Relaxed structures from a DFT study of the reaction SiH4(g) → SiH3* + H* (dissociative adsorption; SiH3 goes to the As atom and H to the In atom) at two bonded surface atoms (bare In and bare As) on clean InAs(110)

They can include metastable forms and reference structures, such as a clean host or a free molecule. Learned potentials proposed many of the starting structures, and made any amorphous part.

A slab (As30H16In30Si), relaxed in r2SCAN+rVV10 with the first 24 atoms held:
77
Lattice="12.9031 0 0 0 12.1652 0 0 0 25" pbc="T T F"
H 0 1.01 6
H 4.301 1.01 6
H 8.602 1.01 6
H 0 7.093 6
H 4.301 7.093 6
H 8.602 7.093 6
H 2.151 3.679 6.18
H 6.452 3.679 6.18
H 10.753 3.679 6.18
H 2.151 9.761 6.18
H 6.452 9.761 6.18
H 10.753 9.761 6.18
In 0 0 7.429
In 4.301 0 7.429
In 8.602 0 7.429
As 2.151 4.562 7.429
As 6.452 4.562 7.429
As 10.753 4.562 7.429
In 0 6.083 7.429
In 4.301 6.083 7.429
In 8.602 6.083 7.429
As 2.151 10.645 7.429
As 6.452 10.645 7.429
As 10.753 10.645 7.429
In 2.152 2.95 9.536
In 6.452 2.953 9.539
In 10.751 2.951 9.539
In 2.151 9.034 9.538
In 6.452 9.034 9.538
In 10.752 9.034 9.537
As 0 1.429 9.604
As 4.303 1.428 9.604
As 8.601 1.427 9.606
As 0 7.512 9.6
As 4.302 7.51 9.607
As 8.602 7.509 9.605
As 2.152 4.431 11.726
As 6.452 4.433 11.732
As 10.751 4.431 11.731
In 0 5.961 11.703
In 4.301 5.967 11.719
In 8.603 5.967 11.717
As 2.151 10.518 11.728
As 6.455 10.515 11.73
As 10.751 10.515 11.729
In 4.305 12.048 11.713
In 12.901 12.05 11.714
In 8.604 12.053 11.72
As 0.002 7.511 13.833
As 4.302 1.432 13.856
As 8.609 1.435 13.867
As 12.899 1.436 13.856
As 4.298 7.513 13.868
As 8.603 7.514 13.863
In 2.149 2.96 13.954
In 6.454 2.96 13.962
In 10.756 2.976 13.974
In 2.146 9.042 13.953
In 6.451 9.041 13.958
In 10.758 9.04 13.956
In 4.299 5.534 15.563
In 8.607 5.544 15.566
In 0.011 5.589 15.59
In 4.307 11.625 15.552
In 8.603 11.62 15.557
In 12.894 11.63 15.552
As 2.15 4.24 16.268
As 6.456 4.252 16.282
As 10.764 4.271 16.29
As 2.146 10.348 16.268
As 6.451 10.331 16.279
As 10.754 10.329 16.279
H 0.303 7.363 17.225
H 2.571 7.341 18.063
Si 1.147 7.368 18.466
H 0.809 6.151 19.24
H 0.82 8.589 19.235

A slab (As30H16In30Si), relaxed in r2SCAN+rVV10 with the first 24 atoms held:
77
Lattice="12.9031 0 0 0 12.1652 0 0 0 25" pbc="T T F"
H 0 1.01 6
H 4.301 1.01 6
H 8.602 1.01 6
H 0 7.093 6
H 4.301 7.093 6
H 8.602 7.093 6
H 2.151 3.679 6.18
H 6.452 3.679 6.18
H 10.753 3.679 6.18
H 2.151 9.761 6.18
H 6.452 9.761 6.18
H 10.753 9.761 6.18
In 0 0 7.429
In 4.301 0 7.429
In 8.602 0 7.429
As 2.151 4.562 7.429
As 6.452 4.562 7.429
As 10.753 4.562 7.429
In 0 6.083 7.429
In 4.301 6.083 7.429
In 8.602 6.083 7.429
As 2.151 10.645 7.429
As 6.452 10.645 7.429
As 10.753 10.645 7.429
In 2.153 2.935 9.511
In 6.451 2.951 9.537
In 10.753 2.951 9.539
In 2.163 9.034 9.541
In 6.445 9.029 9.534
In 10.745 9.035 9.536
As -0.001 1.42 9.61
As 4.305 1.419 9.612
As 8.602 1.43 9.602
As 0.001 7.522 9.599
As 4.303 7.499 9.617
As 8.599 7.507 9.609
As 6.459 4.437 11.721
As 10.75 4.435 11.732
As 2.155 4.468 11.659
In 8.602 5.978 11.734
In 12.891 5.976 11.703
As 2.156 10.497 11.748
As 6.464 10.51 11.724
As 10.741 10.518 11.726
In 0.003 12.029 11.716
In 4.309 12.032 11.722
In 8.598 12.064 11.721
In 4.323 5.978 11.754
In 2.17 2.913 13.779
As 0.008 7.542 13.842
As 4.325 1.425 13.864
As 12.901 1.427 13.852
As 8.561 1.451 13.86
In 10.734 2.936 13.942
As 4.321 7.446 13.918
As 8.593 7.508 13.892
In 6.423 3.035 13.982
In 2.218 9.024 13.988
In 6.418 9.038 13.95
In 10.738 9.053 13.956
In 12.718 5.595 15.529
In 8.595 11.633 15.544
In 8.569 5.526 15.594
In 0.014 11.625 15.559
In 4.301 11.627 15.583
As 2.211 4.551 15.871
In 4.539 6.021 16.143
As 6.451 4.226 16.32
As 10.711 4.198 16.303
As 2.152 10.334 16.299
As 6.457 10.333 16.275
As 10.751 10.352 16.27
H 0.739 2.113 17.291
H 3.142 1.973 17.41
Si 1.983 2.902 17.512
H 4.244 6.998 17.543
H 1.952 3.491 18.872

A slab (As30H16In30Si), relaxed in r2SCAN+rVV10 with the first 24 atoms held:
77
Lattice="12.9031 0 0 0 12.1652 0 0 0 25" pbc="T T F"
H 0 1.01 6
H 4.301 1.01 6
H 8.602 1.01 6
H 0 7.093 6
H 4.301 7.093 6
H 8.602 7.093 6
H 2.151 3.679 6.18
H 6.452 3.679 6.18
H 10.753 3.679 6.18
H 2.151 9.761 6.18
H 6.452 9.761 6.18
H 10.753 9.761 6.18
In 0 0 7.429
In 4.301 0 7.429
In 8.602 0 7.429
As 2.151 4.562 7.429
As 6.452 4.562 7.429
As 10.753 4.562 7.429
In 0 6.083 7.429
In 4.301 6.083 7.429
In 8.602 6.083 7.429
As 2.151 10.645 7.429
As 6.452 10.645 7.429
As 10.753 10.645 7.429
In 2.151 2.934 9.509
In 6.453 2.949 9.536
In 10.751 2.951 9.54
In 2.162 9.034 9.542
In 6.448 9.028 9.532
In 10.745 9.035 9.536
As 4.304 1.419 9.611
As 8.603 1.427 9.605
As 12.9 1.42 9.609
As -0.001 7.521 9.6
As 4.304 7.5 9.615
As 8.601 7.506 9.61
As 6.458 4.435 11.723
As 10.747 4.435 11.734
As 2.154 4.468 11.654
In 4.325 5.976 11.749
In 8.598 5.98 11.738
In 12.889 5.973 11.705
As 2.154 10.497 11.748
As 6.462 10.506 11.724
As 10.74 10.516 11.726
In 0 12.028 11.715
In 4.309 12.03 11.719
In 8.594 12.063 11.727
As 12.901 1.425 13.849
In 2.171 2.912 13.773
As 0.009 7.537 13.845
As 4.325 1.421 13.862
As 8.56 1.451 13.865
In 10.736 2.935 13.942
As 4.321 7.442 13.914
As 8.593 7.509 13.896
In 6.42 3.034 13.986
In 2.219 9.022 13.986
In 6.414 9.036 13.952
In 10.743 9.05 13.955
In 12.718 5.589 15.535
In 8.592 11.63 15.548
In 8.569 5.527 15.596
In 0.012 11.622 15.556
In 4.295 11.627 15.586
As 2.212 4.548 15.869
In 4.538 6.02 16.143
As 6.451 4.227 16.325
As 10.709 4.194 16.304
As 2.149 10.331 16.297
As 6.452 10.333 16.277
As 10.751 10.348 16.27
H 0.748 2.103 17.284
H 3.155 1.949 17.363
Si 2.001 2.883 17.496
H 4.233 7.003 17.537
H 1.995 3.459 18.863

A slab (As30H16In30Si), relaxed in r2SCAN+rVV10 with the first 24 atoms held:
77
Lattice="12.9031 0 0 0 12.1652 0 0 0 25" pbc="T T F"
H 0 1.01 6
H 4.301 1.01 6
H 8.602 1.01 6
H 0 7.093 6
H 4.301 7.093 6
H 8.602 7.093 6
H 2.151 3.679 6.18
H 6.452 3.679 6.18
H 10.753 3.679 6.18
H 2.151 9.761 6.18
H 6.452 9.761 6.18
H 10.753 9.761 6.18
In 0 0 7.429
In 4.301 0 7.429
In 8.602 0 7.429
As 2.151 4.562 7.429
As 6.452 4.562 7.429
As 10.753 4.562 7.429
In 0 6.083 7.429
In 4.301 6.083 7.429
In 8.602 6.083 7.429
As 2.151 10.645 7.429
As 6.452 10.645 7.429
As 10.753 10.645 7.429
In 2.153 2.941 9.518
In 10.755 2.949 9.537
In 6.449 2.951 9.536
In 2.165 9.033 9.539
In 6.444 9.027 9.532
In 10.745 9.033 9.535
As 0.002 1.421 9.611
As 4.304 1.421 9.611
As 8.601 1.434 9.598
As 0.003 7.521 9.598
As 4.301 7.495 9.622
As 8.599 7.506 9.608
As 6.458 4.433 11.722
As 10.753 4.432 11.73
As 2.154 4.45 11.683
In 8.604 5.971 11.728
In 12.896 5.969 11.7
As 2.157 10.506 11.739
As 6.465 10.514 11.718
As 10.736 10.526 11.717
In -0.001 12.033 11.718
In 4.312 12.039 11.723
In 8.595 12.074 11.719
In 4.319 5.968 11.76
In 2.163 2.886 13.811
As 0.002 7.556 13.821
As 4.333 1.42 13.875
As 12.89 1.416 13.869
As 8.56 1.459 13.861
In 10.734 2.944 13.947
As 4.321 7.449 13.92
As 8.594 7.502 13.882
In 6.425 9.034 13.936
In 10.73 9.053 13.936
In 6.42 3.049 13.994
In 2.218 9.025 13.966
In 12.719 5.623 15.523
In 0.009 11.589 15.549
In 8.604 11.633 15.533
In 8.572 5.532 15.598
In 4.318 11.6 15.57
As 2.215 4.597 15.832
In 4.533 6.07 16.177
As 10.721 4.216 16.3
As 6.446 4.255 16.326
As 2.161 10.322 16.286
As 6.477 10.32 16.265
As 10.745 10.33 16.263
H 1.999 3.642 16.986
Si 3.943 7.324 18.36
H 2.464 7.439 18.482
H 4.534 8.683 18.472
H 4.417 6.514 19.517
